DFT results

Heusler ScPd2Al in Fm-3m by r2SCAN meta-GGA -> bulk modulus 143 GPa
CsTaF6 in Fm-3m, no. 225 by r2SCAN meta-GGA -> bulk modulus 11 GPa
Re2B in P63/mmc, no. 194 by r2SCAN meta-GGA -> bulk modulus 374 GPa
Ag3Au2In5Se10 in P1, no. 1 by r2SCAN+rVV10 -> bulk modulus 38 GPa
Cs2KCoF6 in Fm-3m by r2SCAN meta-GGA -> bulk modulus 43 GPa
Pd13Te5 in I4/m, no. 87 by r2SCAN meta-GGA -> bulk modulus 114 GPa
ThI2F2 in R-3m, no. 166 by r2SCAN+rVV10 -> bulk modulus 33 GPa
Bi2HgSe4 in C2/m, no. 12 by r2SCAN+rVV10 -> bulk modulus 33 GPa
CrMnRuAl in F-43m, no. 216 by r2SCAN meta-GGA -> bulk modulus 151 GPa
ZrBH in R-3m, no. 166 by DFT (PBE) -> bulk modulus 183 GPa
ZnTcF6 in R-3, no. 148 by r2SCAN meta-GGA -> bulk modulus 29 GPa
SrCu2O4 in Fmmm, no. 69, spin-restricted by r2SCAN meta-GGA -> bulk modulus 79 GPa
SrCrMoO7 in C2/m, no. 12 by r2SCAN meta-GGA -> bulk modulus 22 GPa
La3Au4Sn4 in Immm, no. 71 by r2SCAN meta-GGA -> bulk modulus 83 GPa
BaCaGe in Pnma by r2SCAN+rVV10 -> bulk modulus 34 GPa
Cu2SnTe3 in Imm2, no. 44 by r2SCAN+rVV10 -> bulk modulus 55 GPa